* NiCu3Al3 [R3m, no. 160]: EAM (force field) (remark: doubtful: it relaxed to a cell whose proportions differ from the given one's by over 8%) C44 23.15 GPa, ν (Hill average) 0.365, longitudinal acoustic velocity (polycrystalline average) 4.559 km s⁻¹, polycrystalline transverse sound velocity 2.099 km s⁻¹, elastic Debye temperature θ_D 292.8 K
* MnAl2SnO6 [R3, no. 146]: HSE06 C44 91.88 GPa, highest spin magnetic moment among all atomic sites 4.362 μB, ν (Hill average) 0.275, longitudinal acoustic velocity (polycrystalline average) 7.900 km s⁻¹, polycrystalline transverse sound velocity 4.404 km s⁻¹, elastic Debye temperature θ_D 679.3 K
* PbZnOTe [P6_3mc, no. 186]: MACE-MPA-0 (machine-learned potential) C44 12.10 GPa, ν (Hill average) 0.336, longitudinal acoustic velocity (polycrystalline average) 2.950 km s⁻¹, polycrystalline transverse sound velocity 1.465 km s⁻¹, elastic Debye temperature θ_D 168.6 K
* Sc2PtGa [P4/mmm, no. 123], at the lattice parameters of Sc2CoGa: MACE-MPA-0 (machine-learned potential) C44 76.92 GPa, ν (Hill average) 0.370, longitudinal acoustic velocity (polycrystalline average) 4.860 km s⁻¹, polycrystalline transverse sound velocity 2.205 km s⁻¹, elastic Debye temperature θ_D 287.8 K
* MnCo3Ni12 [P4/mmm, no. 123]: MEAM (force field) C44 119.6 GPa, ν (Hill average) 0.300, longitudinal acoustic velocity (polycrystalline average) 5.924 km s⁻¹, polycrystalline transverse sound velocity 3.166 km s⁻¹, elastic Debye temperature θ_D 472.5 K
* KHCl2 [R-3m, no. 166], at the lattice parameters of KHBr2: PET-OMat-S+D3(BJ) (machine-learned potential) C44 2.25 GPa, ν (Hill average) 0.246, longitudinal acoustic velocity (polycrystalline average) 2.542 km s⁻¹, polycrystalline transverse sound velocity 1.476 km s⁻¹, elastic Debye temperature θ_D 147.8 K
* LaCoAs [I4_1md, no. 109]: SevenNet-l3i5 (machine-learned potential) C44 11.51 GPa, ν (Hill average) 0.415, longitudinal acoustic velocity (polycrystalline average) 3.922 km s⁻¹, polycrystalline transverse sound velocity 1.492 km s⁻¹, elastic Debye temperature θ_D 183.6 K
* CaRhN [P42/mmc]: SevenNet-l3i5 (machine-learned potential) C44 29.27 GPa, ν (Hill average) 0.332, longitudinal acoustic velocity (polycrystalline average) 5.100 km s⁻¹, polycrystalline transverse sound velocity 2.560 km s⁻¹, elastic Debye temperature θ_D 338.5 K
* Cs2Ba2PAs [P4mm]: MACE-MPA-0 (machine-learned potential) C44 3.49 GPa, ν (Hill average) 0.274, longitudinal acoustic velocity (polycrystalline average) 2.311 km s⁻¹, polycrystalline transverse sound velocity 1.288 km s⁻¹, elastic Debye temperature θ_D 120.8 K
* Yb4P2O [I4/mmm]: MACE-MPA-0 (machine-learned potential) C44 36.25 GPa, ν (Hill average) 0.252, longitudinal acoustic velocity (polycrystalline average) 4.188 km s⁻¹, polycrystalline transverse sound velocity 2.412 km s⁻¹, elastic Debye temperature θ_D 288.9 K
* CaZnSb2 [I4/mmm, no. 139]: PBEsol C44 19.83 GPa, ν (Hill average) 0.261, longitudinal acoustic velocity (polycrystalline average) 3.676 km s⁻¹, polycrystalline transverse sound velocity 2.092 km s⁻¹, elastic Debye temperature θ_D 238.2 K
* MnPtPdNi5 [P4/mmm]: PET-OMat-S (machine-learned potential) C44 113.2 GPa, ν (Hill average) 0.307, longitudinal acoustic velocity (polycrystalline average) 5.134 km s⁻¹, polycrystalline transverse sound velocity 2.710 km s⁻¹, elastic Debye temperature θ_D 390.7 K
* In5Ga2N7 [R3m, no. 160]: MACE-MPA-0 (machine-learned potential) C44 45.47 GPa, ν (Hill average) 0.308, H_V (empirical estimate) 7.990 GPa, longitudinal acoustic velocity (polycrystalline average) 5.436 km s⁻¹, polycrystalline transverse sound velocity 2.861 km s⁻¹, elastic Debye temperature θ_D 387.1 K
* Zr3TaCr8 [R3m, no. 160]: SevenNet-0 (machine-learned potential) C44 25.02 GPa, ν (Hill average) 0.440, longitudinal acoustic velocity (polycrystalline average) 5.307 km s⁻¹, polycrystalline transverse sound velocity 1.740 km s⁻¹, elastic Debye temperature θ_D 239.7 K
* ordered HgS0.75Se0.25 [P-4m2, no. 115]: MACE-MPA-0 (machine-learned potential) C44 20.96 GPa, ν (Hill average) 0.363, longitudinal acoustic velocity (polycrystalline average) 2.990 km s⁻¹, polycrystalline transverse sound velocity 1.388 km s⁻¹, elastic Debye temperature θ_D 153.1 K
* CoNi2 [P-3m1, no. 164]: MACE-MPA-0 (machine-learned potential) C44 90.61 GPa, ν (Hill average) 0.290, longitudinal acoustic velocity (polycrystalline average) 6.238 km s⁻¹, polycrystalline transverse sound velocity 3.394 km s⁻¹, elastic Debye temperature θ_D 507.4 K